When the neutral Co self-interstitial (Co_i) in Co2NiS4 in I41/amd, tetragonal (calculated in a cell of 28 atoms) is calculated with DFT-PBEsol, the largest atomic shift in the host crystal is 0.259 angstrom. We ran DFT-r2SCAN on the neutral Si self-interstitial (Si_i) in ordered Sn0.1Si0.4Ge0.5 in I-4m2, tetragonal (calculated in a cell of 30 atoms) and found that its largest atomic shift in the host crystal is 0.152 angstrom. We ran DFT-PBEsol on neutral Li in an interstitial position (Li_i) in ordered Mg0.25Zn0.75O in P3m1, trigonal (calculated in a cell of 32 atoms) and found that its largest atomic shift in the host crystal is 0.132 angstrom. We ran DFT-PBE on neutral H in an interstitial position (H_i) in C2MoTa in P-6m2, hexagonal (calculated in a cell of 36 atoms) and found that its largest atomic shift in the host crystal is 0.057 angstrom. We ran DFT-PBEsol on the neutral O self-interstitial (O_i) in Ba2NbO6Ti in P4/mmm, tetragonal (calculated in a cell of 30 atoms) and found that its largest atomic shift in the host crystal is 1.025 angstrom. We ran DFT-PBE on neutral F in an interstitial position (F_i) in trigonal Te in P3121, trigonal (calculated in a cell of 27 atoms) and found that its largest atomic shift in the host crystal is 0.319 angstrom. When a neutral vacancy on the O sublattice (VO) (next to 1 Ti) in BaO6PbTi2 in I4mm, tetragonal (calculated in a cell of 30 atoms) is calculated with DFT-PBEsol, the largest atomic shift in the host crystal is 0.555 angstrom. When the neutral N self-interstitial (N_i) in GaInN5Sc3 in Cm, monoclinic (calculated in a cell of 30 atoms) is calculated with DFT-PBEsol, the largest atomic shift in the host crystal is 0.697 angstrom. When a neutral Sn-on-Zn antisite in MgZnSn2O6 in R3 (40-atom cell) is calculated with DFT-PBE, the largest atomic shift in the host crystal is 0.214 angstrom. When the neutral N self-interstitial (N_i) in β-Ge3N4 (calculated in a cell of 28 atoms) is calculated with DFT-PBEsol, the largest atomic shift in the host crystal is 0.841 angstrom. We ran DFT-r2SCAN on neutral O in an interstitial position (O_i) in Al2As4Ga3P in Cm, monoclinic (calculated in a cell of 30 atoms) and found that its largest atomic shift in the host crystal is 0.487 angstrom. We ran DFT-r2SCAN on a neutral vacancy on the N sublattice (VN) (4-fold site) in BiN2STa in P-6m2, hexagonal (calculated in a cell of 30 atoms) and found that its largest atomic shift in the host crystal is 0.288 angstrom.